Computed values

bare Si(100) in the p(2×2) buckled-dimer reconstruction, N atom (bonded to 2 C, and to Si of the surface) of intact adsorbed pyridine, surface coverage 0.85 nm⁻² by r²SCAN+rVV10 -> N-C bond distance 1.35 Å, N(adsorbate)-Si(surface) bond distance 1.89 Å, Δz above the uppermost heavy atom of the adsorbate-free surface 1.3 Å
SiCl4 on α-cristobalite SiO2(101) with 4.9 Si-H/nm², adsorbed without dissociation, 0.61/nm² by r²SCAN+rVV10 -> E_def,surf 0.00 eV, adsorbate preparation energy 0.00 eV, interaction term of the adsorption energy, with adsorbate and surface in their deformed geometries -0.32 eV, non-local van der Waals contribution to the adsorption energy -0.23 eV, adsorption-induced change in zero-point energy 0.01 eV, highest adsorbate harmonic frequency 611 cm^-1
previously adsorbate-free noncrystalline InGaZnO4 surface carrying 6.9 hydrogen adatoms per square nanometer, cell area 1.16 nm² by r²SCAN+rVV10 (remark: a rebuilt layer, which a real surface needn't reach; one patch of a glass that a learned potential made) -> highest occupied energy level in the top half of the slab with respect to vacuum -6.01 eV, E_CBM − E_vac for the slab's top half -4.67 eV
initially bare β-Si3N4(10-10), after adsorbing 9.1 Cl per nm², 1.32 nm² cell by HSE06//r²SCAN+rVV10 (remark: a rebuilt layer, which a real surface needn't reach) -> vacuum level shift relative to the unmodified surface, referenced to the electrostatic potential deep in the slab -0.01 eV
baddeleyite (ZrO2), defect pair of C at the O position and Si at the Zr position (C_{O}–Si_{Zr}), q = +4, 3-coordinate O site, point group C1 by HSE06 at r²SCAN's lattice -> mean C–O distance (defect C to 2 O neighbours) 1.270 Å, mean Si–O distance (defect Si to 2 O neighbours) 1.714 Å
the reaction NHN* → NH* + N* on W(110) by r²SCAN+rVV10//rev-vdW-DF2 (remark: the same calculation in rev-vdW-DF2 missed its lab check) -> forward barrier Ea,fwd, referenced to the adsorbed reactant 0.20 eV
neutral B atom interacting with a neutral Sc atom in vacuum, lowest electronic state found, unrestricted calculation by scalar-relativistic r²SCAN -> spin-squared expectation value ⟨S²⟩ at 0.35 Å 0.00, spin-squared expectation value ⟨S²⟩ at 0.4 Å 0.00, spin-squared expectation value ⟨S²⟩ at 0.45 Å 0.00, spin-squared expectation value ⟨S²⟩ at 0.5 Å 0.00, spin-squared expectation value ⟨S²⟩ at 0.6 Å 0.00, spin-squared expectation value ⟨S²⟩ at 0.7 Å 0.00
bare Cu(111) surface, reaction HfCl4 → HfCl3* + Cl*, supercell area of 0.88 nm² by r²SCAN+rVV10 -> Bader partial charge on the reacting Cu atom in the transition-state structure 0.01 e, Bader partial charge on the reacting Hf atom in the transition-state structure 2.20 e, Bader partial charge on the reacting Cl atom in the transition-state structure -0.59 e